Task: estimate the r2SCAN result for CaPt3As (space group P4/nmm).
Answer: nearest neighbours (Pt–As) 2.32 Å and nearest neighbours (Ca–Pt) 3.00 Å

Task: estimate the r2SCAN result for La2Mg4CuAg (space group Amm2).
Answer: nearest neighbours (Mg–Cu) 2.73 Å, nearest neighbours (Mg–Ag) 2.82 Å, nearest neighbours (La–Cu) 2.97 Å and nearest neighbours (La–Ag) 3.00 Å

Task: estimate the r2SCAN result for Ni2Pd9Ag (space group P4/mmm).
Answer: nearest neighbours (Ni–Pd) 2.68 Å, nearest neighbours (Pd–Pd) 2.70 Å and nearest neighbours (Pd–Ag) 2.75 Å

Q: What does r²SCAN+U give for Li2MnCl4 (space group Imma)?
A: The nearest neighbours (Li–Cl) is 2.36 Å and the nearest neighbours (Mn–Cl) is 2.50 Å.

Task: estimate the r2SCAN result for RaSrPdF6 (space group Aea2).
Answer: nearest neighbours (Pd–F) 1.98 Å, nearest neighbours (Sr–F) 2.54 Å and nearest neighbours (Ra–F) 2.68 Å

Task: estimate the r2SCAN result for La2TaON3 (space group Immm).
Answer: nearest neighbours (Ta–O) 1.99 Å, nearest neighbours (Ta–N) 2.03 Å and nearest neighbours (La–N) 2.39 Å

Q: What does r2SCAN give for SrNiOS (space group P4/nmm)?
A: The nearest neighbours (Ni–O) is 2.09 Å, the nearest neighbours (Ni–S) is 2.33 Å and the nearest neighbours (Sr–S) is 2.88 Å.

Task: estimate the r2SCAN result for VFe6Al5 (space group P2/m).
Answer: nearest neighbours (Fe–Al) 2.44 Å and nearest neighbours (V–Fe) 2.49 Å

Q: What does r2SCAN give for Ti4Mo2C3P3 (space group C2/c)?
A: The nearest neighbours (Mo–C) is 2.12 Å, the nearest neighbours (Ti–C) is 2.13 Å and the nearest neighbours (Ti–P) is 2.48 Å.

Task: estimate the r2SCAN result for MAX-phase Hf2GeC.
Answer: nearest neighbours (Hf–C) 2.28 Å and nearest neighbours (Hf–Ge) 2.85 Å

Task: estimate the r²SCAN+rVV10 result for CH3N2ORb (space group Pbca).
Answer: nearest neighbours (N–H) 1.02 Å, nearest neighbours (C–O) 1.29 Å and nearest neighbours (Rb–O) 2.88 Å

Task: estimate the r2SCAN result for Pd6S (space group P-31c).
Answer: nearest neighbours (Pd–S) 2.24 Å

Q: What does r²SCAN+rVV10 give for Rb2MnNp2Te6 (space group C2/m)?
A: The nearest neighbours (Mn–Te) is 2.90 Å, the nearest neighbours (Np–Te) is 3.08 Å and the nearest neighbours (Rb–Te) is 3.63 Å.

Q: What does r2SCAN give for Sr4Ir2Ga3 (space group C2/m)?
A: The nearest neighbours (Ir–Ga) is 2.53 Å and the nearest neighbours (Sr–Ir) is 3.02 Å.

Task: estimate the r2SCAN result for IrPt3Ge4 (space group Pm).
Answer: nearest neighbours (Ir–Ge) 2.45 Å and nearest neighbours (Pt–Ge) 2.45 Å

Task: estimate the r2SCAN result for CeMgGeH (space group P4/nmm).
Answer: nearest neighbours (Ce–H) 2.40 Å and nearest neighbours (Mg–Ge) 2.75 Å

Q: What does r²SCAN+rVV10 give for Cs3Ce2ScS6 (space group C2/m)?
A: The nearest neighbours (Sc–S) is 2.66 Å, the nearest neighbours (Ce–S) is 2.86 Å and the nearest neighbours (Cs–S) is 3.43 Å.

Q: What does r²SCAN+rVV10 give for Sc2BiSb (space group P63/mmc)?
A: The nearest neighbours (Sc–Sb) is 2.93 Å and the nearest neighbours (Sc–Bi) is 3.01 Å.

Task: estimate the r²SCAN+rVV10 result for Rb2WSe4 (rubidium tetraselenotungstate) (space group Pnma).
Answer: nearest neighbours (W–Se) 2.31 Å and nearest neighbours (Rb–Se) 3.38 Å

Task: estimate the r²SCAN+rVV10 result for KBi(C2O4)2·5H2O (space group Fdd2).
Answer: nearest neighbours (H–O) 0.97 Å, nearest neighbours (C–O) 1.25 Å, nearest neighbours (Bi–O) 2.39 Å and nearest neighbours (K–O) 2.77 Å

Q: What does r²SCAN+rVV10 give for NaPaTe2 (space group R-3m)?
A: The nearest neighbours (Pa–Te) is 3.13 Å and the nearest neighbours (Na–Te) is 3.18 Å.

Task: estimate the r2SCAN result for AgCoS2 (space group R-3m).
Answer: nearest neighbours (Co–S) 2.25 Å and nearest neighbours (Ag–S) 2.38 Å

Task: estimate the r²SCAN+rVV10 result for AgSeO3 (space group P-1).
Answer: nearest neighbours (Se–O) 1.71 Å and nearest neighbours (Ag–O) 2.14 Å

Q: What does r²SCAN+rVV10 give for Ca2LaInTe4 (space group P2/m)?
A: The nearest neighbours (Ca–Te) is 3.17 Å, the nearest neighbours (La–Te) is 3.21 Å and the nearest neighbours (In–Te) is 3.27 Å.

Task: estimate the r2SCAN result for Y2RuPt3Ge4 (space group P-4m2).
Answer: nearest neighbours (Pt–Ge) 2.44 Å, nearest neighbours (Ru–Ge) 2.48 Å and nearest neighbours (Y–Pt) 3.19 Å

Task: estimate the r2SCAN result for Ag6GaAl (space group P4/mmm).
Answer: nearest neighbours (Ag–Ag) 2.85 Å, nearest neighbours (Ag–Al) 2.85 Å and nearest neighbours (Ag–Ga) 2.85 Å

Q: What does r²SCAN+rVV10 give for Hg3SnTe2Cl6 (space group C2/m)?
A: The nearest neighbours (Sn–Cl) is 2.45 Å and the nearest neighbours (Hg–Te) is 2.70 Å.

Q: What does r2SCAN give for BaSr4Pd2 (space group Ima2)?
A: The nearest neighbours (Sr–Pd) is 3.00 Å and the nearest neighbours (Ba–Pd) is 3.23 Å.

Task: estimate the r2SCAN result for Li2NbS3 (space group P-1).
Answer: nearest neighbours (Nb–S) 2.41 Å and nearest neighbours (Li–S) 2.56 Å

Task: estimate the r²SCAN+rVV10 result for Ba2MnSe3 (space group Pnma).
Answer: nearest neighbours (Mn–Se) 2.51 Å and nearest neighbours (Ba–Se) 3.21 Å

Task: estimate the r2SCAN result for NaRa3RuO6 (space group R-3c).
Answer: nearest neighbours (Ru–O) 1.99 Å, nearest neighbours (Na–O) 2.44 Å and nearest neighbours (Ra–O) 2.79 Å

Task: estimate the r²SCAN+rVV10 result for C5H5BF4KNO (space group Pbcm).
Answer: nearest neighbours (K–F) 2.58 Å